DFT results

CuSbF7 (space group Imma) | r2SCAN+U | magnitude of the Cu spin magnetic moment with spin-orbit coupling 0.80 μ_B
HfZrCoCu (space group Amm2) | r2SCAN meta-GGA | magnitude of the Co spin magnetic moment with spin-orbit coupling 1.04 μ_B
TaNb3V (space group C2/m) | r2SCAN meta-GGA | magnitude of the V spin magnetic moment with spin-orbit coupling 1.60 μ_B
Cs3ScPu2Se6 (space group C2/m) | r2SCAN+rVV10 | magnitude of the Pu spin magnetic moment with spin-orbit coupling 4.64 μ_B | total spin moment M_spin with spin–orbit coupling (SOC) 9.70 μB per formula unit
Tl2Mn2VSe4 (space group C2/m) | r2SCAN meta-GGA | magnitude of the Mn spin magnetic moment with spin-orbit coupling 4.01 μ_B | magnitude of the V spin magnetic moment with spin-orbit coupling 2.44 μ_B
Tl4Mg3MnF12 (space group Im-3m) | r2SCAN+U | magnitude of the Mn spin magnetic moment with spin-orbit coupling 4.29 μ_B | total spin moment M_spin with spin–orbit coupling (SOC) 5.00 μB per formula unit
MnAu4Al (space group C2/m) | r2SCAN meta-GGA | magnitude of the Mn spin magnetic moment with spin-orbit coupling 4.16 μ_B
Li3Pu3VS8 (space group R-3m) | r2SCAN meta-GGA | magnitude of the Pu spin magnetic moment with spin-orbit coupling 4.32 μ_B | magnitude of the V spin magnetic moment with spin-orbit coupling 1.80 μ_B | total spin moment M_spin with spin–orbit coupling (SOC) 15.56 μB per formula unit
Ti2Ta (space group P6/mmm) | r2SCAN meta-GGA | magnitude of the Ti spin magnetic moment with spin-orbit coupling 0.72 μ_B
Hf2CoNi9 (space group P4/mmm) | r2SCAN meta-GGA | magnitude of the Co spin magnetic moment with spin-orbit coupling 2.22 μ_B | total spin moment M_spin with spin–orbit coupling (SOC) 4.35 μB per formula unit
V2CoIr2CuAl2 (space group P-4m2) | r2SCAN meta-GGA | magnitude of the V spin magnetic moment with spin-orbit coupling 0.38 μ_B | magnitude of the Co spin magnetic moment with spin-orbit coupling 1.67 μ_B | total spin moment M_spin with spin–orbit coupling (SOC) 2.33 μB per formula unit
Na2CeSbS4 (space group P2/m) | r2SCAN meta-GGA | magnitude of the Ce spin magnetic moment with spin-orbit coupling 0.98 μ_B